Formula	Symmetry	Theory	Result
AgCu₂PSe₄	I4̄2m, tetragonal	HSE	E_f -0.3 eV atom⁻¹
Mg₂SiTe₄	I4̄2m, tetragonal	SevenNet-l3i5+D3(BJ) (machine-learned potential)	elastic tensor component C44 17.96 GPa; ν_VRH 0.343; longitudinal acoustic velocity (polycrystalline average) 3.047 km/s; polycrystalline shear wave velocity 1.490 km/s; Debye temperature Θ_D from the average sound velocity 155.4 K